Calculated properties

Compound & Symmetry & Functional & Volume per atom [Å³ per atom] \\
\hline
FeCo3Ni3Ge & P4mm & PBEsol & 10.7 \\
Bi$_4$PO$_4$I & C2/m & SevenNet-0 (machine-learned potential) & 19.8 \\